DFT results

According to r2SCAN on HSE06 geometries, the Al<sub>C</sub>-Mg<sub>C</sub> complex in cubic diamond (C) (charge +1, spin 1, about C3v symmetry, nucleus: C with 4 C at 1.51 to 1.55 Å, 1.51 Å from the atom with the most spin, mean of 6 alike) (remark: in a test radical the isotropic part was over 25% off the all-electron value) has an A<sub>iso</sub>(¹³C) of -4.66 MHz and an axial component b of the carbon-13 hyperfine tensor (A∥ = a + 2b) of 1.58 MHz.
At the r2SCAN on HSE06 geometries level, Ag on Si's site in 4H-SiC in P63mc (4H polytype, charge +1, spin 1, on the hexagonal site of Si, about C1 symmetry, nucleus: C with 4 Si at 1.87 to 1.89 Å, 2.9 Å from the atom with the most spin) (remark: in a test radical the isotropic part was over 25% off the all-electron value) shows an A<sub>iso</sub>(¹³C) of 8.82 MHz and an axial component b of the carbon-13 hyperfine tensor (A∥ = a + 2b) of 2.54 MHz.